Simulation summary

formula	symmetry	case	functional	remark	result
gas-phase dissociative ionization e⁻ + MnCp(CO)2(NCMe) → Mn(CO)2(NCMe) + Cp⁺ + 2 e⁻	-	NCMe: acetonitrile	PBE0-D3(BJ)//ωB97X-D3(BJ)	not checked against measurements; the double hybrid and the other functionals disagree	thermochemical threshold energy at 0 K 11.83 eV
Zr	P63/mmc	Sc on Zr's site at the prismatic ⟨a⟩ edge dislocation, Burgers vector 1/3⟨11-20⟩, line along [0001], glide plane (1-100), one defect per 10.2 Å of line	r²SCAN on PBEsol geometries	this method missed its lab check in other metals; only the best place tried, as it's hardly bound or is repelled	binding energy to the dislocation (positive if they attract) 0.00 eV
amorphous 3:1:2 indium-gallium-zinc oxide	-	O atom (neighbours Ga at 1.93 Å (which has 5 O), In at 2.18 Å (6 O), In at 2.20 Å (6 O), In at 2.23 Å (5 O); 3.97 Å from the defect) at an O vacancy with one H 2.0 Å away (charge -1; as H on metal; the missing O was bonded to 3 In; the metals nearest to the vacant site are In at 1.7 Å, In at 1.7 Å, In at 2.2 Å, Ga at 3.6 Å and Ga at 3.6 Å)	LAK on r²SCAN geometries	such values missed their lab check; a learned potential made the glass; metals trap two of the electrons, and in HSE06 such forms are almost never as stable as charge +1	quadrupole coupling C_Q of ¹⁷O -3.01 MHz; field-gradient asymmetry η 0.53
a 4-atom W cluster on bare RuAl(110)	-	unreacted with the surface	RPBE	the same calculation in r2SCAN+rVV10 missed its lab check	energy of the heaped or upright form less the flat-lying form 0.98 eV
N dangling bond (backed by two Si) with S in place of the N near the interface of SiO2 on Si3N4	-	z = 4.4 Å into amorphous Si3N4, with z = 0 at interface 1	HISS	one site in one model; a metastable level in HSE06; the glass itself may hold the carrier; the same calculation in HSE06 missed its lab check	transition level above valence band of amorphous Si3N4 (+2/+1) 0.50 eV; transition level above valence band of amorphous Si3N4 (+1/0) 0.70 eV
CoSi2	Fm-3m	He trapped at a vacancy of Co, He next to 8 Si and 5 Co	r2SCAN	rough, from a coarse k-mesh	relaxation volume 0.7 Å³
gaseous Ge(NMe2)	-	name: (dimethylamido)germanium	binary-encounter-Bethe (BEB) theory on G0W0 levels//ωB97X-D3(BJ)	this method missed its lab check	peak total electron-impact ionization cross section 12.8 Å²
clean Ru(0001)	-	band of the antisymmetric deformation of CH3 bonded to Pt (6 modes per cell) at the reacting site after the step Pt(MeCp)Me3 → C9H15Pt* + H* (Pt(MeCp)Me3 dissociates at a C-H bond of the ring's methyl), 1.0 nm² per periodic cell	PBEsol	not checked against measurements; the product may have lower forms	infrared intensity (per cell, field normal to the surface) 9.7 km/mol
Ta4N5	I4/m	interstitial vanadium diffusion	RPBE on r²SCAN geometries	not checked against measurements	migration barrier (along [001]) 4.70 eV; upper bound on the migration barrier (in all three dimensions) 5.00 eV; solution energy at the highest saddle (against bulk V) 5.24 eV
Cl at the fcc Au Σ5 (210)[001] symmetric tilt GB	-	one impurity atom per 0.76 nm²	PBEsol	only its sign in r2SCAN was checked against measurements	Rice-Wang change in the work of separation per solute atom (negative if embrittling) (solute at its most stable site on either fracture surface) -1.88 eV
amorphous In-Ga-Zn oxide (In:Ga:Zn = 2:3:1)	-	O atom (bonded to 1 In, 2 Ga and 1 Zn at 1.88 to 2.29 Å), defect-free, quenched sample 5	LAK on r²SCAN geometries	such values missed their lab check; a learned potential made the glass	quadrupole coupling C_Q of ¹⁷O -3.07 MHz
bare rutile GeO2(110)	-	reaction Ge* + TiCl4(g) → [1 Ti in Ge's place]* + GeCl4(g) at a top Ge atom (originally bonded to 5 O), 1.43 nm² cell	ωB97M-V//r²SCAN+rVV10	not checked against measurements; sensitive to the slab's thickness	reaction energy of the conversion -0.75 eV
amorphous InGaZnO4	-	reaction Zn-O + NH3 → Zn-NH2 + H-O of one molecule with one Zn-O bond, lowest found in a search over such bonds	r²SCAN on r²SCAN+rVV10 geometries	the same calculation in r2SCAN+rVV10 missed its lab check on reaction energies; a learned potential made the glass; the search is unsure in glasses with a metal; the attacked bond doesn't fully break	reaction energy (from the free gas and the empty glass, negative if favourable) -0.07 eV
the gas-phase protolysis Nb(OH)2Cl3 + H2O → Nb(OH)3Cl2 + HCl	-	-	CCSD(T)//ωB97X-D3(BJ)	the same calculation in ωB97M-V missed its lab check on activation energies; its basis overbinds saddles with such heavy atoms, so the barrier is probably too low	activation enthalpy at 298 K (from separated reactants, singlet path) 7.7 kJ/mol
amorphous 1:1:4 indium-gallium-zinc oxide	-	In atom (bonded to 5 O at 2.03 to 2.48 Å), melt-quench model no. 6, without defects	LAK on r²SCAN geometries	such values missed their lab check, which had only other elements; a learned potential made the glass	quadrupole coupling C_Q of ¹¹⁵In -269 MHz
clean Pt(111)	-	ordered monolayer of the sulfonic acid C8H18O3S (R-SO3H → RSO3* + ½ H2, R = octyl)	optB88-vdW on rev-vdW-DF2 geometries	this kind of calculation missed its lab check; at one density or more, includes a rearrangement of the surface	packing density with the lowest energy per molecule (out of 3.75, 4.28 and 5) 4.28 molecules/nm²
interstitial H near the interface of pseudomorphic Ge on Si(001)	-	4.1 Å on the Si side of interface 1, coordinated by 2 Si at charge +1 and by 1 Si at charge -1	HISS	one site in one model; its depth differs with its charge; the same calculation in HSE06 missed its lab check	transition level above valence band of Ge (+1/-1) 0.04 eV
NiSi2	Fm-3m	free-standing 0.62 nm thick (111) film, 6 atomic layers, both faces Si-terminated and cut 0.78 Å above the next Ni layer, with 8 H atoms/nm² adsorbed in an ordered layer on the top face, 300 K, current along [1-21]	r2SCAN	not checked against measurements; magnetic here, unlike the bulk, perhaps spuriously	ballistic conductance per width (Fermi level shifted by +0.2 eV) 3.50 G₀/nm
monoclinic HfO2	P21/c	interstitial Ir, charge 0, spin 1/2, about C1 symmetry, nucleus: Ir with 4 O at 2.07 to 2.47 Å and 4 Hf at 2.51 to 2.83 Å, part of the defect and with the most spin	HSE06	this charge is never the stable one	net spin on the atom (in its Voronoi cell) 0.578 electrons; net s spin on the atom (in its PAW sphere) 0.192 electrons; net p spin on the atom (in its PAW sphere) 0.008 electrons; net d spin on the atom (in its PAW sphere) 0.512 electrons; net f spin on the atom (in its PAW sphere) 0.001 electrons
SiO2 on Si0.5Ge0.5(001) pseudomorphic to Si	-	Si dangling bond (backed by two Si and one Ge, a centre of the Pb family) near the interface, 0.9 Å into the Si0.5Ge0.5 from interface 1, total charge 0, reaction: Si• + HF → Si-F + H	r²SCAN+rVV10	one path at one site in one model; an end point may not be fully relaxed; not checked against measurements	reaction energy from separated reactants to separated products 0.19 eV
a-In2O3	-	O atom (neighbours In at 2.15 Å (which has 5 O), In at 2.16 Å (6 O), In at 2.25 Å (4 O), In at 2.34 Å (5 O); 2.33 Å from the defect) at an O vacancy (charge 0; the missing O was bonded to 4 In; nearest metals In at 1.7 Å, In at 2.2 Å, In at 2.3 Å, In at 2.6 Å and In at 3.8 Å)	LAK with a full core hole on r²SCAN geometries	such values missed their lab check; a learned potential made the glass; it may ionize in a larger cell; includes a lasting rearrangement of the glass	shift of the onset of the O K-edge absorption (relative to the same atom without the defect) -0.51 eV; shift of the centroid of the O K-edge absorption (relative to the same atom without the defect) -0.41 eV
the product complex of the gas-phase ligand exchange Ti(CH3)Cl3 + Zn(C2H5)2 → Ti(C2H5)(CH3)Cl2 + Zn(C2H5)Cl	-	singlet	ωB97X-D3(BJ)	-	entropy at 298 K and 1 bar relative to the separated reactants -161.6 J/(mol K); Cl-Zn distance (additional bond between the two reactants) 2.30 Å; Cl-Zn Mayer bond order (additional bond between the two reactants) 0.54; total Hirshfeld charge on the first reactant's atoms -0.20 e
reaction Cu(hfac)(cod)(g) + 3/8 Si2H6(g) → Cu(s) + 3/4 SiH3OC(CF3)(CHC(CF3)(O))(g) + 5/8 cyclo[CH2CHCHCH2CHCHCHCH](g) + 3/8 cyclo[CHCHCHCHCHCHCHCH](g) + 3/8 C2H4(g) + 1/2 CO(g) + 3/2 HF(g)	-	cod: 1,5-cyclooctadiene, hfac: hexafluoroacetylacetonate	r²SCAN+rVV10//rev-vdW-DF2	this method missed its lab check, putting depositions too far uphill	electronic reaction energy 1.58 eV; reaction free energy with each gas at 1 bar (200 °C) -0.79 eV; reaction free energy with each gas at 1 bar (300 °C) -1.24 eV; reaction free energy with each gas at 1 bar (400 °C) -1.69 eV
first transition state in the aqueous cleavage of the Si-N bond of Si(OSi(OH)3)(OH)2-NHSiH3 (a cluster model of nitride with silica on it) by HO2⁻ (keeping its O-O bond)	-	3 further explicit waters, etchant at 1 mol/L, associative path; at this point: Si-O forms	B3LYP-D4/C-PCM	-	Si-N distance (bond to the leaving group) 1.714 Å; magnitude of the imaginary frequency 92 cm-1; Si-O distance (forming bond) 2.493 Å; angle between the forming bond and the bond to the leaving group 81 degrees